DFT results

1. EuAg3Au2 (space group Cmmm): GGA-PBE (remark: doubtful: it includes the strain energy of another functional's geometry) enthalpy of mixing ΔH_mix from the P6/mmm end members EuAu5 and EuAg5 -18.00 meV atom⁻¹